When YScS3 [Pnma] (at 300 K) is calculated with r²SCAN, the κL,a is 2.7 W m⁻¹ K⁻¹, the b-direction phonon thermal conductivity kph is 2.1 W m⁻¹ K⁻¹ and the lattice thermal conductivity κl in the c direction is 1.9 W m⁻¹ K⁻¹. We ran r²SCAN on La6PtO12 [R-3] and found that its La-projected ⟨ωph⟩ is 135 cm^-1, its Pt-projected ⟨ωph⟩ is 187 cm^-1 and its O-projected ⟨ωph⟩ is 354 cm^-1. We ran r²SCAN+rVV10 on monoclinic WO(P2O7) [C2/m] (T = 300 K) and found that its median speed of heat-carrying phonons along the lowest-κ direction is 2.1 km/s and its median phonon lifetime (heat-carrying modes, minimum-κ direction) is 31 ps. We ran r²SCAN+rVV10 on tetragonal ZnInGaTe4 [I-4] and found that its average on-site force constant of Zn is 78 N/m, its average on-site force constant of In is 119 N/m, its average on-site force constant of Ga is 124 N/m and its average on-site force constant of Te is 107 N/m. When kilchoanite (tricalcium disilicate) is calculated with r²SCAN (remark: signs depend on the cell's orientation), the optical-phonon contribution to the Pockels tensor element r33 is -0.46 pm/V, the optical-phonon contribution to the Pockels tensor element r23 is 0.38 pm/V, the optical-phonon contribution to the Pockels tensor element r42 is 0.34 pm/V, the optical-phonon contribution to the Pockels tensor element r13 is -0.02 pm/V and the optical-phonon contribution to the Pockels tensor element r51 is -0.06 pm/V. We ran HSE06 with spin–orbit coupling on orthorhombic zirconium diphosphide [Pnma] and found that its ni(300 K) is 5.2e+20 cm^-3, its ni(600 K) is 5.5e+20 cm^-3 and its ni(900 K) is 6.1e+20 cm^-3. When orthorhombic RbY(SeO3)2 [Pnma] is calculated with r²SCAN, the wavenumber ν̃ of the most intense IR line is 701 cm^-1, the integrated molar absorption coefficient of the strongest IR band is 1506 km/mol, the total IR intensity is 5808 km/mol and the highest LO frequency of the IR-active modes is 884 cm^-1. When monoclinic Zn2MoO4(TeO3) [P2_1] is calculated with r²SCAN, the vibrational free energy at 50 K is 65 meV/atom, the vibrational free energy at 100 K is 62 meV/atom, the vibrational free energy at 200 K is 49 meV/atom, the vibrational free energy at 298 K is 29 meV/atom, the vibrational free energy at 600 K is -69 meV/atom and the vibrational free energy at 1000 K is -255 meV/atom.